Simulation summary

PBEsol predicts that BaAg2HfSeS3 (P1) has a bulk modulus of 38 GPa. r2SCAN predicts that CuNa2PS4 (I-42m) has a heat of formation of -0.73 eV/atom. PBEsol gives Al4As2PSb (I-4) a calculated electronic band gap of 0.98 eV. r2SCAN predicts that Mg2SnPbPAs3 (P1) (remark: without LO-TO splitting) has a top zone-centre optical mode of 338 cm^-1. r2SCAN gives K4Br3Cl (Imm2) an average volume per atom of 43.3 Å3/atom. GAM gives GeSiC (Cm) a heat of formation of 0.51 eV/atom. LDA predicts that Sc2KF7 (Cmmm) (remark: doubtful: it includes the strain energy of another functional's geometry) has a heat of formation of -4.01 eV/atom. PBEsol predicts that TaAlSn2O6 (R-3) (remark: without LO-TO splitting) has a top zone-centre optical mode of 818 cm^-1. N12 gives TiSi4TaC6 (P3m1) (-1.2% biaxial strain in the (10-10) plane) an average volume per atom of 10.8 Å3/atom. WC predicts that GeTi2SiSb2 (P-4m2) has an electronic DOS in a window of about ±0.2 eV centered on the Fermi energy of 0.463 states/eV per atom. HISS gives Nb5Mo3 (P4/mmm) (+2% biaxial strain in the (100) plane, other dimensions held) a calculated electronic band gap of 0.00 eV. r2SCAN predicts that Bi2CdSr2 (Cmc2_1) (constrained to the Sr2CdSb2 lattice) (remark: without LO-TO splitting) has a top zone-centre optical mode of 151 cm^-1. PBEsol predicts that BeMgGe2P4 (I-4) ((110) biaxial strain, ε∥ = +2%, ε⊥ = 0) (remark: without LO-TO splitting) has a top zone-centre optical mode of 501 cm^-1. HSE06 gives InLuS2 (R3m) a calculated electronic band gap of 1.39 eV. r2SCAN gives SiGe9 (I-4m2) (+0.8% axial strain in the [110] direction) a lowest zone-centre optic mode frequency (negative when imaginary) of 66.57 cm^-1. SG4 gives MoVNb4 (P-3m1) an electronic DOS in a window of about ±0.2 eV centered on the Fermi energy of 1.304 states/eV per atom. HSE06 gives Pb2MgS3 (P3m1) (remark: without LO-TO splitting) a top zone-centre optical mode of 368 cm^-1. rVV10 gives ScSnSbTe4 (R3m) an average volume per atom of 32.7 Å3/atom. SevenNet-l3i5 (machine-learned potential) predicts that Ga3InPSb2As (Pmm2) has an average volume per atom of 27.2 Å3/atom. PBEsol gives half-Heusler BiCoZr a heat of formation of -0.50 eV/atom. PET-MAD-S 1.6 (machine-learned potential) predicts that MgBaSF2 (P4mm) has an average volume per atom of 18.5 Å3/atom. HISS predicts that SiGe4C (P3m1) has a lowest zone-centre optic mode frequency (negative when imaginary) of 74.22 cm^-1. PBEsol predicts that Mg2TeH2 (I4/mmm) has a lowest zone-centre optic mode frequency (negative when imaginary) of 117.3 cm^-1. HSE06 predicts that Mg2NaCsSb2 (P-3m1) (constrained to the CsNaCd2Sb2 lattice) has a calculated electronic band gap of 1.65 eV.